Computed values

## 2H delafossite CuGaO2, +1.5% (0001) biaxial strain
PBE results
remark: doubtful
hole mass (harmonic mean over directions): 3.402 m_e